DFT results

triclinic Ca₂MgTl₄Al₂ in P1
functional: PET-OMAD-S (machine-learned potential)
configurational energy (C2/m ordering taken as zero): 14.72 meV per atom

monoclinic PbSnTe₂ in C2/m
functional: PBEsol
configurational energy (C2/m ordering taken as zero): 0.282 meV per atom

triclinic PtSnSe₃ in P1, P1-type ordering
functional: r²SCAN+rVV10
configurational energy (C2/m ordering taken as zero): 121.1 meV per atom

orthorhombic Sr₂ZrPbO₆ in Pmma
functional: HSE06
configurational energy (C2/m ordering taken as zero): 1.824 meV per atom